[MACE-MPA-0 (machine-learned potential)] Cd₂InGaO₅ (cadmium indium gallium oxide) (P6₃/mmc), (101̄0) biaxial strain, ε = +1.6%: E(ε) − E(0) = 3.807 meV/atom, average in-plane stress (tensile positive) = 2.694 GPa
[MACE-MPA-0 (machine-learned potential)] Co₂Au₂In₃Al₃ intermetallic (Pm): polycrystalline shear modulus in the Voigt-Reuss-Hill approximation = 39.62 GPa, VRH Young's modulus = 105.3 GPa
[EAM (force field)] A15 Mo₃Al, +2.4% biaxial strain parallel to (001), zero out-of-plane strain: E(ε) − E(0) = 29.92 meV/atom, average in-plane stress (tensile positive) = 11.84 GPa
[DFT (PBEsol)] ZrN (P63/mmc), -1.5% biaxial strain in the (0001) plane: lattice parameter a = 3.118 angstrom, c = 5.484 angstrom, ρ = 7.571 g/cc, mean distance to the closest neighbouring atom = 2.263 angstrom, shortest bond length from Zr to its first coordination sphere = 2.263 angstrom, longest Zr bond length in the first coordination shell = 2.263 angstrom; vs measured: unstrained ZrN (Fm-3m): density 7.35 g/cm³ (theoretical full density)
[DFT (PBE)] GeSi₂N₄ (Pm), (100) biaxial strain, ε = -2.4%: longest Ge bond length in the first coordination shell = 1.862 angstrom, strain perpendicular to the (100) plane = 1.829 %
[DFT (PBE)] akimotoite (MgSiO₃), (0001) biaxial strain, ε = -2%: lattice parameter a = 4.700 angstrom, c = 13.85 angstrom, ρ = 3.773 g/cc, mean distance to the closest neighbouring atom = 1.816 angstrom, shortest bond length from Si to its first coordination sphere = 1.772 angstrom, longest Si bond length in the first coordination shell = 1.834 angstrom; vs measured: unstrained MgSiO3 (ilmenite, R-3): a = 4.72, c = 13.52 Å, density 3.81 g/cm³
[DFT (PBE)] TiVSi2 (Pmmm), +2.4% shear strain between [100] and [010]: density of electronic states g(E) within roughly 0.2 eV on either side of the Fermi level = 0.725 states/eV per atom, average Fermi velocity = 3.720 10⁵ m/s, E(ε) − E(0) = 4.193 meV/atom, shearing stress (τ) = 4.084 GPa
[MACE-MPA-0 (machine-learned potential)] TaNbSe₅ (tantalum niobium selenide) (I4mm): average volume per atom = 40.5 Å³/atom
[DFT (PBEsol)] SiO₂ (Cc), +2.4% shear, axes [100] and [010] (remark: doubtful): hole effective mass (harmonic mean over directions) = 3.008 m₀
[optB88-vdW] Sc3PbC (Pm-3m), +1.5% biaxial strain in the (001) plane, other dimensions held: density of electronic states g(E) within roughly 0.2 eV on either side of the Fermi level = 0.551 states/eV per atom
[DFT (PBEsol)] ordered Pd₂Ge₀.₇₅Si₀.₂₅ (P6̄m2): calculated electronic band gap = 0.00 eV
[PBE0@PBE] Sr2ZrSnO6 (Fm-3m): calculated direct band gap = 6.635 eV
[GLLB-SC] wurtzite ZnS, -2.4% biaxial strain parallel to (0001), zero out-of-plane strain: calculated electronic band gap = 3.98 eV; vs measured: unstrained ZnS (2H, P63mc): band gap 3.91 eV (2 K, gap at Gamma)
[r2SCAN meta-GGA] 2H-CuAlO₂ (P6₃/mmc): energy relative to the P3m1 phase = -486.3 meV/atom
[r2SCAN meta-GGA] BaSrHfPbO₆ (Pmmm), using the BaSrHfTiO₆ cell parameters (remark: doubtful): hole effective mass (harmonic mean over directions) = 0.747 m₀
[SCAN] SrAg4Sb2 (R-3m): density of electronic states g(E) within roughly 0.2 eV on either side of the Fermi level = 0.125 states/eV per atom
[DFT (PBEsol)] Hf2ZrTiO8 (P2/m), +0.5% uniaxial strain along [001]: calculated direct band gap = 2.381 eV
[DFT (PBE)] calcite-type MnCO₃, (101̄0) biaxial strain, ε = -1%: effective mass of electrons = 1.58 m₀
[SevenNet-l3i5 (machine-learned potential)] Ba₂SrHf₃O₉ (barium strontium hafnium oxide) (P3̄m1): elastic stiffness c44 = 105.7 GPa, Hill-averaged Poisson ratio = 0.247, longitudinal sound velocity v_l (polycrystalline) = 6.058 km s⁻¹, polycrystalline transverse sound velocity = 3.509 km s⁻¹, Debye temperature (elastic) = 474.1 K
[PET-OMAD-S (machine-learned potential)] Ta₃Nb₄N₇ (tantalum niobium nitride) (C2/m): bulk modulus B_0 = 299 GPa
[DFT-LDA] NiAs-type CrSb (P6₃/mmc), at 2.5 GPa: density of electronic states g(E) within roughly 0.2 eV on either side of the Fermi level = 0.698 states/eV per atom, degree of spin polarisation around E_F = 22.98 %, maximum atom-resolved spin moment = 2.204 μ_B; vs measured: CrSb (B8_1 (NiAs type), P63/mmc) at ambient pressure: ordered moment 2.7 μB (for Cr, given as 2S, below Neel point, neutron diffraction)
[HSE06 hybrid DFT] Ca₂SnGeF₈ (P4mm), at 2 GPa: calculated electronic band gap = 4.63 eV
[DFT (PBEsol)] ordered ReSe₀.₅Te₁.₅ (P3m1): density of electronic states g(E) within roughly 0.2 eV on either side of the Fermi level = 0.928 states/eV per atom, degree of spin polarisation around E_F = 13.73 %
[GW (G0W0 from PBE)] Ruddlesden-Popper Ba₂ZrO₄ (I4/mmm): calculated direct band gap = 4.807 eV